compound	system	theory	remark	result
solid Fe(C17H23)2 (C17H23 has SMILES Cc1ccc(C)[c-]2c(C(C)C)cc(C(C)C)c12)	molecular solid crystallizing in P-1, primitive cell containing 4 formula units	r2SCAN-D4//rev-vdW-DF2	the same calculation in rev-vdW-DF2 missed its lab check on differences between like compounds	static-lattice sublimation energy 132.5 kJ/mol; estimated sublimation enthalpy ΔH<sub>sub</sub> at 298 K (static ΔE<sub>sub</sub> − 2RT) 127.5 kJ/mol; D4 dispersion contribution to the static sublimation energy 100.1 kJ/mol
solid Ta(iPr-guan)(C5Me5)(NtBu)	molecular crystal, space group P21/c, 4 formula units per primitive cell	PBE0-D4//rev-vdW-DF2	the same calculation in rev-vdW-DF2 missed its lab check on differences between like compounds	static-lattice sublimation energy 108.7 kJ/mol; estimated sublimation enthalpy ΔH<sub>sub</sub> at 298 K (static ΔE<sub>sub</sub> − 2RT) 103.7 kJ/mol; D4 dispersion contribution to the static sublimation energy 132.2 kJ/mol
sublimation 1/4 Cu4(C6H14PSe2)4(s) → CuC6H14PSe2(g) (C6H14PSe2 has SMILES CC(C)P(=[Se])([Se-])C(C)C)	molecular solid crystallizing in P21/c, primitive cell containing 4 formula units	r2SCAN-D4//rev-vdW-DF2	the same calculation in rev-vdW-DF2 missed its lab check on differences between like compounds	static-lattice sublimation energy 213.5 kJ/mol; estimated sublimation enthalpy ΔH<sub>sub</sub> at 298 K (static ΔE<sub>sub</sub> − 2RT) 208.5 kJ/mol
solid Cr(C10H15N)(CO)3 (C10H15N has SMILES CC(c1ccccc1)N(C)C)	crystallizing as discrete molecules in P212121, with Z = 4 for the primitive cell	r2SCAN+rVV10//rev-vdW-DF2	the same calculation in rev-vdW-DF2 missed its lab check on differences between like compounds	static-lattice sublimation energy 123.2 kJ/mol; molar enthalpy of sublimation at T = 298 K 117.6 kJ/mol
solid Dy(C5Me5)2(C5HMe4) (C5HMe4 has SMILES Cc1c(C)c(C)[cH-]c1C)	molecular solid crystallizing in P-1, primitive cell containing 4 formula units	r2SCAN-D4//rev-vdW-DF2	the same calculation in rev-vdW-DF2 missed its lab check on differences between like compounds	static-lattice sublimation energy 139.5 kJ/mol; estimated sublimation enthalpy ΔH<sub>sub</sub> at 298 K (static ΔE<sub>sub</sub> − 2RT) 134.6 kJ/mol; D4 dispersion contribution to the static sublimation energy 96.3 kJ/mol
solid Os(C14H15)(C5Me5) (C14H15 has SMILES Cc1c2c(c(C)[c-]3cccc13)CCC2)	molecular solid, P-1, 2 f.u. per primitive cell, assumed isostructural with the ruthenium analogue	PBE0-D4//rev-vdW-DF2	the same calculation in rev-vdW-DF2 missed its lab check on differences between like compounds	static-lattice sublimation energy 118.3 kJ/mol; molar enthalpy of sublimation at T = 298 K 114.1 kJ/mol; D4 dispersion contribution to the static sublimation energy 138.4 kJ/mol
sublimation 1/2 Mg2(C8H17N2)4(s) → MgC16H34N4(g) (C8H17N2 has SMILES CC[N-]C(C)=NC(C)(C)C)	molecular crystal, P21/c, Z = 4 (primitive cell), ordered model of the disordered structure	PBE0-D4//rev-vdW-DF2	the same calculation in rev-vdW-DF2 missed its lab check on differences between like compounds	static-lattice sublimation energy 125.2 kJ/mol; estimated sublimation enthalpy ΔH<sub>sub</sub> at 298 K (static ΔE<sub>sub</sub> − 2RT) 120.3 kJ/mol